Computed values

Calculations on a neutral missing Zr atom (V(Zr)) (11-fold site) in Ni2In-type AlZr2 (36-atom cell, Zr-rich) with DFT-PBEsol yield an E_f of 2.65 eV.
With r2SCAN+rVV10, we obtain for the (110) facet of ordered Ge0.5Si0.5O2 (space group I41md, No. 109) (6.5 Å film) an electron affinity of 5.09 eV.
With DFT (LDA), we obtain for substitutional Sn on the Al site (Sn(Al)) in CsAlO2 (cesium aluminate) (space group Fd-3m, No. 227) (1 in 8) a net spin magnetisation per cell of 0.926 μ_B and a maximum local spin moment of 0.595 μ_B.
Calculations on substitutional Al on the Ge site (Al(Ge)) (next to 1 Ge and 3 Sn) in ordered Ge0.75Sn0.25 (space group P3m1, No. 156) (1 in 27) with BLYP (remark: doubtful: it includes the strain energy of another functional's geometry) yield a ΔE_sub of -0.16 eV.
With PET-MAD-S 1.6 (machine-learned potential), we obtain for In4Sb3As (space group I-42m) a cell volume per atom of 26.3 Å3/atom.
With DFT-PBE, we obtain for BaI2 (space group P-62m) a lattice parameter a of 9.255 Å and a lattice parameter c of 5.267 Å. Experiment gives it a = 9.147, c = 5.173 Å (anti-Fe2P type, powder, high-pressure form).
With HSE06@PBE, we obtain for the (110) facet of Si2N2O (disilicon dinitride oxide) (space group Cmc21, No. 36) (4.7 Å film) an electron affinity of 2.95 eV.
With DFT-PBEsol, we obtain for N8Nb7Ti (space group Pmm2, No. 25) a formation energy per atom of -1.43 eV/atom.
With SevenNet-l3i5 (machine-learned potential), we obtain for AlInO3 (space group Cm, No. 8) a cell volume per atom of 11.6 Å3/atom.
Calculations on the (100) surface of TaVN (space group P4/nmm) (4.6 Å film) with DFT-PBEsol yield a N(E) within ~0.2 eV of E_F of 0.828 states/eV per atom.
With PET-OMat-S (machine-learned potential), we obtain for a neutral missing Cu atom (V(Cu)) in B2 CuPd (space group Pm-3m, No. 221) (32-atom cell, Cu-rich) an E_f of 1.26 eV.
With DFT (r2SCAN), we obtain for a neutral missing K atom (V(K)) in K2TiF6 (potassium hexafluorotitanate(IV)) (space group P-3m1, No. 164) (27-atom cell) a net spin magnetisation per cell of 1 μ_B and a maximum local spin moment of 0.103 μ_B.
Calculations on ordered W0.5Mo0.5Ru3 (space group P-6m2, No. 187) with rVV10 yield a N(E) within ~0.4 eV of E_F of 1.009 states/eV per atom.
Calculations on a neutral As-on-Al antisite (next to 3 As and 1 P) in InAl2P2As (space group P3m1) (54-atom cell, from the pure elements) with PET-OMat-S+D3(BJ) (machine-learned potential) yield an E_f of 2.18 eV.
Calculations on S2Se4Sn3 (space group Cm, No. 8) with SevenNet-0+D3(BJ) (machine-learned potential) yield a cell volume per atom of 23.9 Å3/atom.
With PET-OMat-S (machine-learned potential), we obtain for Ge4Pb2SiTa (space group P-42m, No. 111) a highest zone-center phonon frequency of the computed cell of 340.9 cm^-1.